Compound & Symmetry & Case & Method & Zero phonon line (electron capture at charge 0) [eV] & Relaxation energy (electron capture at charge 0) [eV] & Mean phonon energy (electron capture at charge 0) [meV] & Lower bound on the Huang Rhys factor (electron capture at charge 0) & Classical barrier to nonradiative capture (electron capture at charge 0) [eV] & Emission peak if radiative (electron capture at charge 0) [eV] \\
\hline
rhombohedral Sr6YAl(BO3)6 & R-3 & N on the O site (N_O), Wyckoff position 18f (0.03, 0.87, 0.15) & r2SCAN with HSE06 band edges & 3.92 & 1.18 & 81 & 14.6 & 1.60 & 2.75 \\